Computed values

Q: What does r2SCAN+rVV10 give for a short-circuited Mo(110)/wurtzite Al₀.₆₇Sc₀.₃₃N(0001)/Mo(110) capacitor (8 cation planes thick, ordered alloy with zigzag chains of the rarer cation, bcc Mo strained to fit the film, abrupt single-domain model, with 1 N removed and 1 O added for each outermost cation at its top interface) (remark: not checked against measurements; such voltages were far off in lab checks, mostly with the wrong sign)?
A: The built-in potential Vbi (n-type Schottky barrier at the top electrode minus that at the bottom, at D = 0) is -0.22 V.

Task: estimate the r2SCAN+rVV10 result for WZ AlN(0001) between (0001)-oriented ruthenium plates with no voltage across them (8 cation planes thick, hcp Ru strained to fit the film, abrupt single-domain model, with 2/3 N added for each outermost cation at its top interface) (remark: not checked against measurements; such voltages were far off in lab checks, mostly with the wrong sign).
Answer: built-in potential Vbi (n-type Schottky barrier at the top electrode minus that at the bottom, at D = 0) -0.69 V

Task: estimate the r2SCAN+rVV10 result for a ferroelectric o-phase (Pca21) Hf₀.₅Zr₀.₅O₂ (001) layer between two grounded W (110) contacts (8 cation planes thick, ordered alloy, bcc W strained to fit the film, abrupt single-domain model, polarization counted from cubic fluorite, with Sr in place of all the outermost cations and 1 O removed for each outermost cation at its top interface) (remark: not checked against measurements; such voltages were far off in lab checks, mostly with the wrong sign).
Answer: built-in potential Vbi (n-type Schottky barrier at the top electrode minus that at the bottom, at D = 0) -0.21 V